Computed values

When the (11-21) surface of hexagonal CoNiP in P-62m is calculated with RPBE, the Ead of N using RPBE is -0.28 eV, the Ead of O using RPBE is 0.04 eV and the RPBE adsorption energy of N relative to that of O is -0.32 eV.

When NiCuAl4 in P4/mmm is calculated with DFT-r2SCAN, the magnetic moment is 0.00 μ_B/atom.

When the (1 3 -3) face of sodium stannate in C2/c is calculated with DFT-r2SCAN, the γ_surf is 0.81 J m-2.

We ran r2SCAN+rVV10 on the (010) surface of ThCoGa4 in Cmcm (another cut, no spin) and found that its γ_surf is 1.56 J m-2.

We ran DFT-r2SCAN on Fe3Pd2CuSb3 in Cmme and found that its volume is 16.7 Å³ per atom.

We ran r2SCAN+rVV10 on ZnBeS2 in R3m and found that its crystal density is 3.42 g/cc, its decomposition energy (negative if stable) is 49 meV per atom and its atomisation energy per atom is 3.99 eV/atom.

We ran VASP (PBE) on P in the Si(001) surface at a strain of −4% and Sb chemical potential Δμ = −0.55 eV and found that its specific surface energy is 0.990 J m-2, its threshold chemical potential for clearing is -0.771 eV and its distance in chemical potential to a phase boundary is 0.22 eV.

We ran VASP (PBEsol with hybrid band edges) on gallium-doped Ge–37% Si alloy grown at 650 °C with a dopant concentration of 10^19.95 cm⁻³ and found that its decimal logarithm of the hole number density per cubic centimetre is 19.95, its log₁₀ of the solubility C_sol in cm⁻³ is 20.00 and its thermodynamic supersaturation is -0.0228 eV.

We ran DFT-r2SCAN on LuInS3 in Cmc2_1 and found that its crystal density is 5.00 g/cc, its decomposition energy (negative if stable) is 31 meV per atom and its atomisation energy per atom is 4.63 eV/atom.

We ran DFT-r2SCAN on WReB6 in R3m and found that its magnetic moment is 0.00 μ_B/atom.

We ran our DFT code (PBE) on Ni3Al on Ni(111) at 150 °C and found that its E_exch with layer 2 (minimum) is -0.03 eV, its E_ads(CO) is -1.95 eV, its C–O stretching frequency of atop CO is 2036 cm^-1 and its CO* coverage is 0.50 ML.

When Ca2O(OH)2 in P-3m1 is calculated with r2SCAN+rVV10, the magnetic moment is 0.00 μ_B/atom.